| Formula | System | Theory | Remark | Cation layer 1 effective coordination number (layers numbered from the surface, mean of top and bottom) | Cation layer 2 effective coordination number (layers numbered from the surface, mean of top and bottom) | Cation layer 3 effective coordination number (layers numbered from the surface, mean of top and bottom) | Cation layer 4 effective coordination number (layers numbered from the surface, mean of top and bottom) | Cation layer 5 effective coordination number (layers numbered from the surface, mean of top and bottom) |
|---|---|---|---|---|---|---|---|---|
| a free-standing (110) film of 10 cation layers cut from rock salt (Fm-3m) AlN | 2×2 cell, with 2 HF taken up on each face per 46 Å² cell | r²SCAN+rVV10 | not checked against measurements | 4.3 | 5.9 | 6.0 | 6.0 | 6.0 |